Calculated properties

crystal  space group  case  method  remark  result
VNb2Si2  P4/mbm  -  DFT-r2SCAN  -  reflectance at 589 nm 52.26 %; refractive index at 589 nm 3.251; refractive index at 193 nm 2.153; extinction coefficient at 193 nm 2.257
ZrS5  Cmcm  -  rev-vdW-DF2  doubtful  reflectance at 589 nm 37.62 %; extinction coefficient at 589 nm 1.597
Cu10AlIn  P-62m  -  DFT-r2SCAN  -  reflectance at 589 nm 80.37 %; extinction coefficient at 589 nm 4.019; refractive index at 193 nm 1.157; extinction coefficient at 193 nm 1.701
Ni2NbSi  Fm-3m  -  DFT-PBEsol  doubtful: two programs disagree under PBEsol  reflectance at 589 nm 41.65 %; refractive index at 589 nm 3.811; extinction coefficient at 589 nm 1.725; extinction coefficient at 193 nm 2.172
SbNiF6  R-3  -  DFT-r2SCAN  doubtful: two programs disagree under PBEsol  reflectance at 589 nm 23.02 %
Hg3S2Se  P6_3mc  under an applied pressure of 2 GPa  optB86b-vdW  -  reflectance at 589 nm 29.34 %; refractive index at 589 nm 3.139; extinction coefficient at 589 nm 0.800; refractive index at 193 nm 1.978; extinction coefficient at 193 nm 1.959
Ga2PdCo2IrMn2  P-4m2  under an applied pressure of 2 GPa  DFT-PBEsol  -  reflectance at 589 nm 52.15 %; refractive index at 589 nm 3.477; extinction coefficient at 589 nm 3.004; refractive index at 193 nm 1.617; extinction coefficient at 193 nm 1.780
AlInAu2Y  P4/nmm  -  DFT-r2SCAN  -  reflectance at 589 nm 51.96 %; refractive index at 589 nm 2.453; extinction coefficient at 589 nm 2.916; refractive index at 193 nm 1.050; extinction coefficient at 193 nm 1.905
Cu2Mg2PAs  P-6m2  -  DFT-PBEsol  -  reflectance at 589 nm 48.24 %; refractive index at 589 nm 3.929; extinction coefficient at 589 nm 2.463; refractive index at 193 nm 1.342; extinction coefficient at 193 nm 2.285
IrMo3V4  P4/mmm  -  OFR2  -  reflectance at 589 nm 63.59 %; refractive index at 589 nm 3.462; extinction coefficient at 589 nm 4.258; refractive index at 193 nm 0.841; extinction coefficient at 193 nm 2.788
Ta2TiWCo8  P-4m2  at 8 GPa  DFT-r2SCAN  doubtful: two programs disagree under PBEsol  reflectance at 589 nm 60.14 %; extinction coefficient at 589 nm 3.813; extinction coefficient at 193 nm 2.378
AlHf4C2As  P-6m2  at the lattice parameters of Hf4SnC2As  DFT-r2SCAN  -  reflectance at 589 nm 45.83 %; refractive index at 589 nm 3.043; extinction coefficient at 589 nm 2.474; refractive index at 193 nm 1.970; extinction coefficient at 193 nm 1.877